DFT results

Crystal  Case  Theory  Remark  Core-level In 3d5/2 binding-energy shift (relative to the substrate's own line) [eV]
hydroxylated bixbyite In2O3(111), with 3.4 bridging OH per nm²  surface In atom (bonded to 5 O; 1.5 Å below the adsorbate-free surface's top heavy atom) beside the adsorbed product of the step O-H* + Ta(NMe2)5 → O-Ta(NMe2)4* + HNMe2, coverage 0.56 per nm²  HSE06 ΔSCF on r2SCAN+rVV10 geometries  its lab check passed, but had no case like this; the product may have lower forms  0.45